Calculations on the band of the Si-O stretch of OH bonded to Si (the lower in wavenumber of 2 such; one mode per cell) at the reacting site before the step O-H* + O-Hf(NEtMe)3* → (O)2Hf(NEtMe)2* + HNEtMe (earlier: Hf(NEtMe)4 binds at O-H and loses NEtMe as HNEtMe) on amorphous SiO2 with 4.1 OH/nm² (1.5 nm² cell) with r²SCAN+rVV10 (remark: not checked against measurements; one small patch, and a learned potential made the glass; less sure, as it couples to atoms that were held) yield an integrated IR absorption intensity per cell, polarised along the surface normal of 9.5 km/mol.